Within r2SCAN meta-GGA, BiBaSbO6 [No. 163] is found to have a mean Bader effective charge Q_B of Ba of 1.71 e, a mean Bader effective charge Q_B of Bi of 2.60 e, a mean Bader effective charge Q_B of Sb of 3.02 e and a mean Bader effective charge Q_B of O of -1.22 e.

Within r2SCAN meta-GGA, AuPd4Sb [No. 12] is found to have an average volume of palladium atoms by Bader partitioning of 15.7 Å3, an average volume of gold atoms by Bader partitioning of 17.6 Å3 and an average volume of antimony atoms by Bader partitioning of 17.1 Å3.

CaSrAsCl [No. 160] was studied in HSE06 hybrid DFT, where its calculated E_gap equals 2.05 eV.

HfMgNa2O4 [No. 10] was studied in r2SCAN meta-GGA, where its mean atomic volume equals 11.5 Å³/atom.